DFT results

r2SCAN predicts that W2CuPt (P4/mmm) has an electrical resistivity at 300 K of 22.6 μΩ·cm.
r2SCAN gives Ca2Rh3As (No. 166) an electrical resistivity at 300 K of 31.2 μΩ·cm.